Calculated properties

germanium, S_Ge–V_Ge, at the measured lattice, charge +1, spin 1/2, about Cs symmetry, nucleus: Ge with 4 Ge at 2.44 to 2.48 Å, 2.48 Å from the atom with the most spin, mean of 2 alike by PBEsol on HSE06 geometries (remark: probably depends on the cell's size; sensitive to the k-mesh; rough, as it's sensitive to the k-mesh; the isotropic part lacks core polarization) → a_iso(⁷³Ge) -8.40 MHz, ⁷³Ge axial hyperfine parameter b (defined by A∥ = a + 2b) -1.86 MHz